{"formula": "ZnSe", "sg": "P6_222, No. 180", "xc": "HSE06", "computed minimum vertical band gap [eV]": 1.777, "lab value": "ZnSe (cubic, F-43m): band gap 2.8 eV"}
{"formula": "zinc-blende SiGe", "sg": "F-43m", "xc": "HSE06", "computed minimum vertical band gap [eV]": 2.624}
{"formula": "tetragonal PbTiO3", "case": "(001) plane strained biaxially by -3.6%", "xc": "GW (G0W0@PBE)", "computed minimum vertical band gap [eV]": 4.265}
{"formula": "In5AlP6", "sg": "Pm, No. 6", "case": "(001) plane strained biaxially by +2%", "xc": "HSE06@PBE", "computed minimum vertical band gap [eV]": 1.191}